DFT results

When the (100) surface of LiInS2 (space group Pna21) (6.9 Å film) is calculated with optB88-vdW, the E_vac − E_VBM is 6.16 eV. We ran HSE06+D3 on a 2D sheet of zirconium tin selenide Zr4SnSe10 (space group C2/m) (1-layer slab) and found that its E_vac − E_VBM is 6.28 eV.